Computed values

compound & symmetry & method & density of states within about 0.2 eV of the Fermi energy [states/eV per atom] \\
\hline
MgLaNi$_2$Bi$_2$ & P$\bar{3}$m1 & TM & 0.550 \\
Ge$_5$Si$_2$C & P3m1 & LDA & 0.095 \\